r2SCAN meta-GGA run on DB_N (Si–N–Si site) in the vicinity of the SiO2-on-Si3N4 interface, at a depth of 3.7 Å in amorphous Si3N4 from interface 2 (remark: one site in one model; the glass itself may hold the carrier; the same calculation in HSE06 missed its lab check) finished: thermodynamic transition level ε(0/-1) relative to the valence band maximum of amorphous Si3N4 = 0.56 eV